DFT results

PET-OMat-S+D3(BJ) (machine-learned potential) predicts that ordered In$_{0.4}$Al$_{0.6}$N in I$\bar{4}$m2 has a formation energy of -0.9 eV atom⁻¹.
GGA-PBEsol predicts that Au2In in Cmcm has a formation energy of -0.1 eV atom⁻¹.